{"compound": "RhPt2", "space_group": "P-3m1", "method": "LDA", "average DOS within approximately ±0.2 eV of the Fermi level [states/eV per atom]": 1.726, "avg. Fermi velocity vF [10⁵ m/s]": 3.813}
{"compound": "TiWC2", "space_group": "R3m", "method": "r²SCAN+rVV10", "average DOS within approximately ±0.2 eV of the Fermi level [states/eV per atom]": 0.051}
{"compound": "MgZr4Zn", "space_group": "P4/mmm", "method": "BEEF-vdW", "average DOS within approximately ±0.2 eV of the Fermi level [states/eV per atom]": 1.062}
{"compound": "Al3NPSb", "space_group": "P3m1", "method": "HISS", "remark": "doubtful", "average DOS within approximately ±0.2 eV of the Fermi level [states/eV per atom]": 0.206}
{"compound": "V3ZnCu", "space_group": "I4mm", "method": "HSE06", "average DOS within approximately ±0.2 eV of the Fermi level [states/eV per atom]": 0.440}
{"compound": "HfGeAs", "space_group": "P4/nmm", "method": "HSE06", "average DOS within approximately ±0.2 eV of the Fermi level [states/eV per atom]": 0.279}
{"compound": "LaIrGa5", "space_group": "P4/mmm", "system": "on the lattice of LaCoGa5", "method": "GAM", "average DOS within approximately ±0.2 eV of the Fermi level [states/eV per atom]": 0.324}
{"compound": "SrIrGe3", "space_group": "I4mm", "method": "r²SCAN", "average DOS within approximately ±0.2 eV of the Fermi level [states/eV per atom]": 0.332}